RhTcYB$_{2}$ (space group No. 43)
functional: r²SCAN
calculated E$_{gap}$: 0.00 eV

Mg5Ga3 (space group Pnma)
functional: r²SCAN
formation enthalpy: -0.11 eV/atom

HfSeI$_{2}$ (space group No. 62)
functional: r2SCAN+rVV10
formation enthalpy: -1.20 eV/atom

NaWO3(OH)·H2O (space group P21)
functional: HSE06
calculated E$_{gap}$: 3.53 eV